Computed values

Calculations on an In atom (with a share of the trapped electrons; neighbours O at 2.09, 2.31, 2.35 and 2.45 Å; nearest metal Ga at 2.82 Å; 1.87 Å from the defect) at an O vacancy (charge 0; the missing O was bonded to 1 In and 2 Ga; nearest metals Ga at 1.7 Å, In at 1.9 Å, Ga at 2.4 Å, In at 3.3 Å and Ga at 3.4 Å) in a-InGaZnO4 cooled at a rate of 3 × 10¹² K/s with HSE06 on r2SCAN geometries (remark: such values missed their lab check, which had only other elements; a learned potential made the glass) yield a nuclear quadrupole interaction constant C_Q(¹¹⁵In) of -350 MHz and a ηQ of 0.56.
With PBE0-D3(BJ)//ωB97X-D3(BJ), we obtain for the splitting of a free ZrI3 molecule into neutral ZrI2 and I fragments (remark: not checked against measurements) a ΔE_diss(0 K) of 3.72 eV.